Calculated properties

[rev-vdW-DF2] scandium triiodide (ScI3) (P-31m, #162): energy of formation = -1.6 eV/atom; vs lab value: ScI3 (R-3): formation enthalpy -1.378 eV/atom (298 K)